First-principles data

- reaction Ru(CH2CHCH2)2(cod)* → Ru(CH2CHCH2)2* + cod* on Ru(0001) precovered with 1.9 CH2CHCH2 per nm², 1.59 nm² cell, cod: 1,5-cyclooctadiene: rev-vdW-DF2 (remark: DFT didn't follow the whole path; the saddle is mainly another motion than the bond's breaking) d(Ru–C) at the transition state for the bond being cleaved 2.63 Å, TS imaginary mode frequency with a frozen slab (absolute value) 68 cm⁻¹, Bader charge on the adsorbate in the transition state (net) -0.53 e, ΔE_ZPE‡ for the forward reaction -0.20 eV
- reaction Ru(cyclo[CCHCHCHCHCH])(chd)* → Ru(chd)* + cyclo[CCHCHCHCHCH]* on Al/Ru-terminated RuAl(110), chd: 1,3-cyclohexadiene: rev-vdW-DF2 d(Ru–C) at the transition state for the bond being cleaved 3.21 Å, TS imaginary mode frequency with a frozen slab (absolute value) 68 cm⁻¹, Bader charge on the adsorbate in the transition state (net) -1.32 e, ΔE_ZPE‡ for the forward reaction -0.03 eV